Task: estimate the r2SCAN result for an O atom (bonded to 3 In; 2.56 Å from the defect) at interstitial H (charge -1; as a hydroxyl; nearest metals Zn at 2.5 Å, In at 2.6 Å, In at 2.8 Å, Zn at 2.8 Å and In at 3.5 Å) in amorphous indium zinc oxide with an atomic In:Zn ratio of 1:1 (remark: not checked against measurements; a learned potential made the glass; it may ionize in a larger cell; metals trap two of the electrons, and in HSE06 such forms are almost never as stable as charge +1; includes a lasting rearrangement of the glass; without the cell's charged background, about 0.2 eV higher per unit of positive charge; with the core hole its sign may differ).
Answer: initial-state O 1s binding-energy shift (relative to its element's mean in the defect-free film) -0.01 eV and initial-state O 1s binding-energy shift (relative to the same atom without the defect) 0.22 eV

Task: estimate the DD-PBE0 on HSE06 geometries result for the Mn interstitial in zinc-blende Si0.5Ge0.5 (F-43m) (ordered alloy, spin-3/2 defect with charge 0, symmetry close to C_3v) (remark: the ground state is unsure).
Answer: net spin on all the Ge atoms -0.15 electrons, net spin on all the Mn atoms 3.16 electrons and net spin on all the Si atoms -0.01 electrons

Task: estimate the HSE06 on r2SCAN+rVV10 geometries result for polar orthorhombic (Pca21) Hf0.5Zr0.5O2 with Sn on 6.25% of the cation sites ((111) film, +2% biaxial strain, Hf15Zr15Sn2O64 SQS cell, homogeneous polarization switching with polar and spacer layers interchanged) (remark: another path to the same state is lower).
Answer: calculated band gap (at the transition state) 5.9 eV

Q: What does HSE06-D3(BJ)//r2SCAN+rVV10 give for the etch step (*N)2(*NH)SiF + HF(g) + H2O(g) → (*N)(*NH)SiF2 + *NH + H2O(g) (HF breaking the Si-N back bond (to *N), with H2O as the proton's relay) on amorphous Si3N4 terminated with 4.3 F atoms and 4.3 NH groups per nm² (at the Si atom initially bonded to one F (1.59 Å) and three N (1.69, 1.80, 1.84 Å), 1.80 Å bond cleaved, 1.16 nm² surface cell) (remark: a ligand bridges two atoms, which the equation doesn't show; its edge-sharing tetrahedra may be unusually reactive; one patch of a glass that a learned potential made; one site of one small amorphous model; the surface is metastable, as it has a lower form)?
A: The calculated gap of the thin slab with its surface states (after the step, with any gaseous product gone) is 5.12 eV, the highest occupied level of the slab (after the step, with any gaseous product gone, relative to vacuum) is -7.04 eV and the lowest unoccupied level of the slab (after the step, with any gaseous product gone, relative to vacuum) is -1.92 eV.

Task: estimate the DD-RSH-CAM result for the Fe interstitial in bromellite (BeO) (remark: a lower state may be missing; the guest may have taken a host atom's site; this method missed its lab check on levels).
Answer: zero phonon line (hole capture at charge +1) 6.47 eV, relaxation energy (hole capture at charge +1) 1.37 eV, mean phonon energy (hole capture at charge +1) 107 meV, lower bound on the Huang Rhys factor (hole capture at charge +1) 12.8, classical barrier to nonradiative capture (hole capture at charge +1) 4.73 eV and emission peak if radiative (hole capture at charge +1) 5.10 eV

Task: estimate the r2SCAN result for c-BN:O (F-43m) with O_N on 1.56% of N sites, 1.3×10²¹ cm⁻³ (non-SOC calculation, ordered array of neutral impurities, host at its undoped r2SCAN lattice constants) (remark: not checked against measurements).
Answer: calculated band gap of the undoped host 4.991 eV

Task: estimate the r2SCAN result for a Zn atom (bonded to 4 O; 3.54 Å from the defect) at an O vacancy holding one H (charge +1; as H on metal; the missing O was bonded to 1 In and 3 Zn; nearest metals Zn at 2.0 Å, Zn at 2.1 Å, In at 2.4 Å, Zn at 2.8 Å and Zn at 3.4 Å) in amorphous In-Zn oxide (In:Zn = 1:3) (remark: such values missed their lab check; a learned potential made the glass).
Answer: quadrupole coupling C_Q of ⁶⁷Zn 22.7 MHz and field-gradient asymmetry η 0.56

Q: What does LAK on r2SCAN geometries give for Be-substituted SiGe (F-43m, Ge-site dopant fraction 6.25%, dopant concentration 1.5×10²¹ cm⁻³) (ordered alloy supercell, periodic charge-neutral doping, pristine r2SCAN lattice constants, SOC not included) (remark: not checked against measurements; the Fermi level is uncertain)?
A: The Fermi level below the valence band edge is 0.686 eV and the Fermi level below the conduction band edge is 1.667 eV.

Task: estimate the r2SCAN+rVV10 result for an O atom (in C5H7O2; bonded to C, and to Ir of the surface; O-C 1.26 Å, O-surface Ir 2.16 Å) of the adsorbed product of the step Cu(acac)2 → Cu(acac)* + acac* on clean Ir(111) surface (surface coverage 0.98 nm⁻²) (remark: the product may have lower forms).
Answer: height above the adsorbate-free surface's top heavy atom 2.2 Å

Task: estimate the rev-vdW-DF2 result for the dissociation of adsorbed MoO2Br2 into adsorbed MoOBr2 and O on the H-covered, Si-terminated Mo3Si(110) surface (14.8 H nm⁻²) (supercell area of 1.35 nm²) (remark: this method missed its lab check on clean surfaces' barriers; the barrier may be too high, as the path starts above the reactants' lowest state; the layer rearranges into a higher form than its reference, and a lower one may exist).
Answer: energy of the transition state relative to the gas-phase reactant -1.71 eV and energy of the transition state less that on the clean surface, both relative to the gas 0.90 eV

Task: estimate the r2SCAN ΔSCF on r2SCAN+rVV10 geometries result for a Cl atom (bonded to Al of the surface) of reacted SiMe3Cl (split into C3H9Si (on O) and Cl (on Al)) on hydroxylated α-Al2O3(0001) surface with 5.1 terminal and 5.1 bridging OH groups per nm² (surface coverage 0.73 nm⁻²) (remark: its lab check passed, but had no case like this; other products may be lower).
Answer: core-level Cl 2p3/2 binding energy (from the vacuum level of the adsorbate-free surface, calibrated to one measured line) 205.03 eV

Q: What does binary-encounter-Bethe (BEB) theory on G0W0 levels//ωB97X-D3(BJ) give for gaseous NH2F (name: fluoroamine) (remark: not checked against measurements)?
A: The electron-impact ionization rate coefficient (Maxwellian electrons, kT = 2 eV) is 3.2e-17 m³/s, the electron-impact ionization rate coefficient (Maxwellian electrons, kT = 3 eV) is 3.5e-16 m³/s, the electron-impact ionization rate coefficient (Maxwellian electrons, kT = 5 eV) is 2.9e-15 m³/s and the electron-impact ionization rate coefficient (Maxwellian electrons, kT = 10 eV) is 1.9e-14 m³/s.

Task: estimate the r2SCAN on HSE06 geometries result for a defect pair of substitutional W on the Hf site and a missing Hf atom in ordered Hf0.5Zr0.5O2 (Pc) (polar orthorhombic phase, Hf and Zr in alternate (001) planes, charge -3, spin 1/2, about C1 symmetry, nucleus: Hf with 7 O at 2.07 to 2.21 Å, 3.75 Å from the atom with the most spin).
Answer: net spin on the atom (in its Voronoi cell) 0.002 electrons

Task: estimate the PBEsol ΔSCF on r2SCAN geometries result for a defect pair of substitutional Sc on the Hf site and substitutional Ta on the Hf site in monoclinic HfO2 (charge 0, atom: Sc with 7 O at 2.05 to 2.30 Å, part of the defect) (remark: such values missed their lab check, which had only other elements).
Answer: core-level Sc 2p binding-energy shift (relative to Sc on Hf's site at charge -1) 0.30 eV

Task: estimate the r2SCAN result for an O atom (bonded to 2 Ga and 1 Zn; 2.97 Å from the defect) at interstitial H (charge -1; as H on metal; nearest metals In at 1.7 Å, Ga at 1.8 Å, Ga at 2.5 Å, Zn at 3.1 Å and Ga at 3.4 Å) in In-Ga-Zn oxide (amorphous, 1:2:1 metal atomic ratio) (remark: not checked against measurements; a learned potential made the glass; usually not the lowest form at this charge; includes a lasting rearrangement of the glass; without the cell's charged background, about 0.2 eV higher per unit of positive charge; with the core hole its sign may differ).
Answer: initial-state O 1s binding-energy shift (relative to its element's mean in the defect-free film) 0.54 eV and initial-state O 1s binding-energy shift (relative to the same atom without the defect) 0.09 eV

Task: estimate the LAK ΔSCF on r2SCAN geometries result for an O atom (of a hydroxyl; neighbours Ga at 1.94 Å (which has 4 O), In at 2.28 Å (6 O), In at 2.40 Å (4 O); H at 1.004 Å; 1.0 Å from the defect) at interstitial H (charge -1; as a hydroxyl; nearest metals Ga at 2.3 Å, Ga at 2.6 Å, In at 2.6 Å, Ga at 2.6 Å and In at 2.7 Å) in amorphous indium gallium oxide with an atomic In:Ga ratio of 1:1 (remark: a learned potential made the glass; metals trap two of the electrons, and in HSE06 such forms are almost never as stable as charge +1; includes a lasting rearrangement of the glass; without the cell's charged background, about 0.2 eV higher per unit of positive charge).
Answer: core-level O 1s binding-energy shift (relative to its element's mean in the defect-free film) 1.60 eV